cubic strontium magnesium iron hydride SrMgFeH6 (space group F-43m, cubic) by PBEsol -> crystal density 3.515 g/cm3, mean nearest-neighbour distance 1.775 Å, a-axis length 6.900 Å, ⟨d_NN⟩ (Sr site, 12-fold coordination) 2.443 Å
cubic manganese ferrite (space group F-43m, cubic) by PBEsol -> crystal density 5.368 g/cm3, mean nearest-neighbour distance 1.907 Å, a-axis length 8.295 Å, ⟨d_NN⟩ (Fe site, 6-fold coordination) 2.036 Å [measured: MnFe2O4 (spinel, Fd-3m): density = 5 g/cm³ (X-ray density)]